DFT results

| Formula | Symmetry | Case | Method | Remark | Work function [eV] |
|---|---|---|---|---|---|
| LaY$_5$Bi$_6$ | C2/m, #12 | (010) facet, 6.7 Å thick film | optB88-vdW | - | 4.0 |
| TiMo$_6$ | Fmmm, #69 | (010) facet, 11.1 Å thick film | PBEsol | - | 4.7 |
| BaPt$_2$In | P6$_3$/mmc, #194 | (10$\bar{1}$0) facet, 4.0 Å thick film | r2SCAN+SOC | - | 2.5 |
| PdAuSn$_6$Sb$_2$ | - | (100)-oriented film, thickness: approx. 12 Å, indexing: ordered cell, substitution: Bi for outermost Sn | LDA | - | 4.5 |
| NiAl2 | C2/m | (100) surface, 6.4 Å film | LDA | - | 4.6 |
| IrPt$_3$Ni$_3$ | R$\bar{3}$, #148 | (10$\bar{1}$1) facet, 11.0 Å thick film | LDA | - | 5.4 |
| ordered PtS$_{0.75}$Se$_{1.25}$ | - | N dopant on a Se site (site 4 of 5) in a sheet, 20% N doping | GAM | doubtful | 5.0 |
| Ti4In3 | P63/m | (10-10) surface, 13.8 Å film | HSE06 | - | 3.7 |
| CrZrTaC3 | Imm2 | (010) surface, 4.5 Å film | HSEsol | - | 3.6 |
| Rh$_3$Sn | Pm$\bar{3}$m, #221 | (111) facet, 6.8 Å thick film | HSE06 | - | 4.6 |
| Ti$_6$AuAs$_2$ | P$\bar{6}$2m, #189 | (10$\bar{1}$0) facet, 6.1 Å thick film | PBEsol | - | 4.0 |
| Mn$_2$Ga$_2$Si | P$\bar{3}$m1, #164 | (0001) facet, 14.9 Å thick film | WC | - | 4.4 |
| HfZrRuRh | F-43m | (110) surface, 6.9 Å film | HSE06 | - | 4.2 |
| ZrTiAs | I4/mmm | (100) surface, 7.5 Å film | HSE06 | - | 3.7 |
| SrPt$_2$In$_2$ | C2/m, #12 | (010) facet, 8.8 Å thick film | BEEF-vdW | - | 3.9 |
| ZrMo$_4$ | - | (100)-oriented film, thickness ≈ 7 Å, indexed as {210} in the underlying cubic cell | HSE12s+SOC | - | 4.4 |
| Mg$_2$HfZr$_3$N$_6$ | C2/m, #12 | (010) facet, 9.5 Å thick film | PBEsol | - | 2.8 |
| BaPdZn$_2$ | Cmcm, #63 | (001) facet, 11.3 Å thick film | r2SCAN+SOC | - | 3.5 |
| TiVO$_4$ | Pmma, #51 | (100) facet, 3.8 Å thick film | r2SCAN+D3(BJ)-ATM | - | 5.0 |
| Zr$_2$AsN | - | (110)-oriented film, thickness ≈ 8 Å, indexed as {100} in the underlying cubic cell | AM05 | - | 3.3 |
| D019 La$_3$Al | - | (0001) facet, 13.4 Å thick film | HSE06 | - | 3.1 |
| Sr4Mg3Zn2 | C2/m | (110) surface, 12.8 Å film | HSE06 | - | 2.6 |
| Ba$_2$RhNi | R3m, #160 | (11$\bar{2}$0) facet, 8.5 Å thick film | r2SCAN+rVV10 | - | 2.4 |
| Ru$_3$Rh$_2$CoAl$_6$ | Immm, #71 | (001) facet, 6.3 Å thick film | N12 | - | 4.5 |
| ZrNbCAs | P$\bar{3}$m1, #164 | (11$\bar{2}$0) facet, 5.0 Å thick film | optB88-vdW | - | 4.1 |
| TiPt2 | Immm | (010) surface, 7.5 Å film | r2SCAN+SOC | - | 4.6 |
| Sc$_6$IrAg$_5$ | Cmmm, #65 | (010) facet, 21.4 Å thick film | r2SCAN+D3(BJ)+SOC | - | 3.7 |
| filled Re3B-type V$_3$PN | - | (110) facet, 8.8 Å thick film | PBEsol | - | 4.0 |
| Sc$_3$Te$_2$Se$_2$ | C2/m, #12 | (110) facet, 3.7 Å thick film | r2SCAN | - | 4.2 |
| Ta$_3$Pt$_4$ | - | (110)-oriented film, thickness ≈ 7 Å | HSE06 | - | 4.8 |
| NbRhAl$_2$ | - | (110)-oriented film, around 8 Å in thickness, indices relative to the ordered structure's axes | HSE06 | - | 4.3 |
| Ca$_3$Ga$_2$Ge$_4$ | C2/m, #12 | (010) facet, 8.2 Å thick film | HSE06 | doubtful: the cells may differ in a second way, such as a distortion that only some of them made, so their differences needn't come from the stated change | 3.5 |